Simulation summary

According to r2SCAN+rVV10, 2H-WSSe [P6_3mc, #186] has a bulk modulus of 46 GPa.
At the DFT (LDA) level, IrCo6Pt [P-6m2] shows a bulk modulus of 261 GPa.
According to MACE-MPA-0 (machine-learned potential), TaGeNi12Ga2 [I4/mmm, #139] has a bulk modulus of 188 GPa.
At the PET-OMat-S (machine-learned potential) level, MoCr3B4 [Pm, #6] shows a bulk modulus of 278 GPa.
According to EAM (force field), Fe4Pt2Au3 [Imm2, #44] has a bulk modulus of 189 GPa.
At the PET-MAD-S 1.6 (machine-learned potential) level, KAgZn2F6 [P4/mmm, #123] shows a bulk modulus of 89 GPa.
At the PET-OMat-S (machine-learned potential) level, Cu2MnCl4 [I-4, #82] shows a bulk modulus of 21 GPa.
At the DFT-PBEsol level, NaSbSe2 [R-3m, #166] shows a bulk modulus of 39 GPa.
At the PET-OMat-S (machine-learned potential) level, HfPdSb [P-62m, #189] shows a bulk modulus of 129 GPa.
According to DFT-PBEsol, CrRu5Si4 [P4/mmm, #123] (remark: not the ground state) has a bulk modulus of 243 GPa.
At the r2SCAN+D3(BJ) level, PAt3 [R-3, #148] (on the lattice of AsAt3) shows a bulk modulus of 9 GPa.
At the PET-OMat-S (machine-learned potential) level, B2Al3P5 [R3m] shows a bulk modulus of 100 GPa.
According to DFT-PBEsol, Cs2HfF4Br2 [C2/m, #12] has a bulk modulus of 13 GPa.
According to rVV10, ZrPtSSe3 [Pm, #6] has a bulk modulus of 41 GPa.
According to MACE-MPA-0 (machine-learned potential), Zr3PtPdNiCd3 [P-62m, #189] has a bulk modulus of 116 GPa.
At the SevenNet-l3i5 (machine-learned potential) level, Zr4Pd5In [P4/mmm] shows a bulk modulus of 117 GPa.
At the DFT-PBEsol level, Y4Sc3 [I4/mmm, #139] shows a bulk modulus of 46 GPa.
According to rVV10, MgMoO4 [C2/c] has a bulk modulus of 59 GPa.
According to DFT-HSE06, Sc2CuIn3 [P3m1, #156] has a bulk modulus of 73 GPa.
At the MACE-MPA-0 (machine-learned potential) level, VWTa2C4 [R-3m, #166] shows a bulk modulus of 347 GPa.
According to PET-OMAD-S+D3(BJ) (machine-learned potential), LiYBr4 [P2/m, #10] has a bulk modulus of 20 GPa.
At the DFT-PBEsol level, MgHg3S2Se2 [R3m] (on the lattice of MgCd3S2Se2) shows a bulk modulus of 59 GPa.
At the PET-OMAD-S (machine-learned potential) level, MgCdZnSe3 [Imm2, #44] shows a bulk modulus of 53 GPa.
At the rVV10 level, C3H9IPb [P2_1/m, #11] shows a bulk modulus of 10 GPa.
At the SevenNet-l3i5 (machine-learned potential) level, Mg3TeSe2 [Immm, #71] shows a bulk modulus of 54 GPa.
According to DFT-r2SCAN, PbSi4 [Imm2, #44] (on the lattice of SnSi4) has a bulk modulus of 84 GPa.
According to DFT-PBEsol, TlAlPo2 [I4/mcm] has a bulk modulus of 28 GPa.
According to MACE-MPA-0 (machine-learned potential), AgHgAl2O4 [P-6m2, #187] has a bulk modulus of 113 GPa.
At the PET-OMat-S (machine-learned potential) level, Zr2Ti2Ge3 [C2/m] shows a bulk modulus of 53 GPa.
At the SevenNet-l3i5 (machine-learned potential) level, RuCoNiAl3 [P-3m1, #164] (P-3m1 order with 100% unlike pairs) shows a bulk modulus of 181 GPa.
According to EAM (force field), Ni3CuAl2 [P3m1, #156] (remark: doubtful: it relaxed to a cell whose proportions differ from the given one's by over 8%) has a bulk modulus of 65 GPa.
At the DFT-PBEsol level, Mg2Sc2Au [I4/mmm, #139] shows a bulk modulus of 60 GPa.